Calculated properties

According to DFT (PBEsol), Mg3ZnTeSe3 [Imma] (remark: doubtful) has a reciprocal of the direction-averaged inverse hole effective mass of 0.531 m₀. At the DFT (PBE) level, KRbSn2O3 [R-3m] shows a reciprocal of the direction-averaged inverse hole effective mass of 0.170 m₀. At the DFT-LDA level, MgZnSiO4 [I2_12_12_1] (remark: doubtful) shows a reciprocal of the direction-averaged inverse hole effective mass of 3.040 m₀. According to r2SCAN+D3(BJ), a sheet of HfPtS2Se2 [Pm] (2 layers) has a reciprocal of the direction-averaged inverse hole effective mass of 0.355 m₀. According to rSCAN, CdIn2Se3S [P1] has a reciprocal of the direction-averaged inverse hole effective mass of 0.370 m₀. At the DFT-LDA level, Mg2CdPbF8 [I4/mmm] shows a reciprocal of the direction-averaged inverse hole effective mass of 2.485 m₀. At the DFT (PBEsol) level, Ge3Sn2SiN8 [Pm] (remark: doubtful) shows a reciprocal of the direction-averaged inverse hole effective mass of 3.555 m₀. According to DFT (PBEsol), PbAl2SnO6 [R3] has a reciprocal of the direction-averaged inverse hole effective mass of 1.771 m₀. At the optB88-vdW level, BiSbSe2Te [R3m] shows a reciprocal of the direction-averaged inverse hole effective mass of 0.121 m₀. At the rSCAN level, Ga4TeSeS2 [Pm] shows a reciprocal of the direction-averaged inverse hole effective mass of 0.762 m₀. At the DFT (PBEsol) level, HgZn4S5 [R3m] shows a reciprocal of the direction-averaged inverse hole effective mass of 0.433 m₀. At the DFT (PBEsol) level, YInGa2Al2N6 [P1] shows a reciprocal of the direction-averaged inverse hole effective mass of 1.299 m₀, a G_Hill of 76.87 GPa, a Hill-averaged Young's modulus of 200.3 GPa, a highest phonon frequency at q = 0 for the cell used in the calculation of 723.7 1/cm, a ΔE_mix vs. P21 YGaAlN3 and P21 InGaAlN3 of 3.824 meV/atom and a Hill-averaged Poisson ratio of 0.303.